chalcopyrite CdGeAs2 in #122, P_As center, on 1 of 16 sublattice sites / PET-OMat-S+D3(BJ) (machine-learned potential) / substitution energy E_sub -0.09 eV
L12 Pt3Ag in #221, Ir_Pt center, on 1 of 24 sublattice sites / HSE06 / substitution energy E_sub 0.72 eV
In2Ga2P3As in Cm, Pb substituting for In (next to 4 P), 1 in 8 / r²SCAN / substitution energy E_sub 1.72 eV
YSc6GaN8 (yttrium scandium gallium nitride) in #25, As_N center (site 4 of 8), on 1 of 16 sublattice sites / r²SCAN / substitution energy E_sub 4.69 eV
Ca5Ir3O12 (calcium iridium oxide) in #189, Er_Ca center (6-fold site), on 1 of 10 sublattice sites / PBEsol (remark: doubtful) / substitution energy E_sub -1.57 eV
orthorhombic SiAs2 in Pbam, Al substituting for Si (site 1 of 2), 1 in 16 / HSE06+D3(BJ) / substitution energy E_sub 0.23 eV
BaCaGeS4 in #11, Br_S center (site 1 of 3), on 1 of 16 sublattice sites / PET-OMat-S (machine-learned potential) / substitution energy E_sub 0.19 eV
Lu2Sn2O7 (lutetium tin oxide) in #227, La_Lu center, on 1 of 8 sublattice sites / r2SCAN+rVV10 / substitution energy E_sub 0.08 eV
ScInGa2O6 in Cm, N substituting for O (next to 3 Ga), 1 in 18 / SCAN+rVV10 (remark: doubtful: it includes the strain energy of another functional's geometry) / substitution energy E_sub 4.36 eV
Ta3Mo3CN3 in #99, W_Mo center (next to 2 N), on 1 of 12 sublattice sites / PBEsol / substitution energy E_sub 0.26 eV
Ge15Si in Fmm2, Al substituting for Ge (site 4 of 5), 1 in 30 / AM05 (remark: doubtful: it includes the strain energy of another functional's geometry) / substitution energy E_sub 0.43 eV
In7P3As3Sb in Imm2, Te substituting for P (site 2 of 3), 1 in 6 / PET-OMAD-S (machine-learned potential) / substitution energy E_sub 0.04 eV
Nb8As3P5 in Amm2, Si substituting for P (site 4 of 4), 1 in 10 / mBEEF (remark: doubtful: it includes the strain energy of another functional's geometry) / substitution energy E_sub 1.62 eV
V5Se4 (vanadium selenide) in #87, La_V center (12-fold site), on 1 of 15 sublattice sites / r2SCAN-L (remark: doubtful: it includes the strain energy of another functional's geometry) / substitution energy E_sub 3.35 eV
NbW3Si8 (niobium tungsten silicide) in #123, As_Si center (site 4 of 4), on 1 of 32 sublattice sites / r²SCAN / substitution energy E_sub 0.28 eV
In3Ga3As2Sb4 in #25, Zn_Ga center (site 1 of 3), on 1 of 6 sublattice sites / PBEsol / substitution energy E_sub 0.39 eV
Nb2GaC (niobium gallium carbide) in #166, Pb_Ga center, on 1 of 7 sublattice sites / PBEsol / substitution energy E_sub 1.00 eV
Ir3Co4Ag in P2/m, Fe substituting for Co (site 1 of 3), 1 in 16 / PBEsol / substitution energy E_sub -0.21 eV
rock salt ZrN, Ag_Zr center, on 1 of 27 sublattice sites / HSE06 / substitution energy E_sub 5.09 eV
HfTiAsP in #187, Sc_Hf center, on 1 of 8 sublattice sites / SG4 (remark: doubtful: it includes the strain energy of another functional's geometry) / substitution energy E_sub -0.23 eV
Cd3ZnS3Te in #160, Se_Te center, on 1 of 4 sublattice sites / r²SCAN / substitution energy E_sub -0.66 eV
KTlO2 (potassium thallium oxide) in #166, Ga_Tl center, on 1 of 13 sublattice sites / r²SCAN / substitution energy E_sub -2.36 eV
Sr9In3O2 (strontium indium oxide) in #147, Ga_In center (site 1 of 2), on 1 of 9 sublattice sites / PBEsol / substitution energy E_sub 0.46 eV
wurtz-kesterite Li2ZnGeSe4, Br_Se center (site 3 of 4), on 1 of 16 sublattice sites / HSE06 / substitution energy E_sub 0.42 eV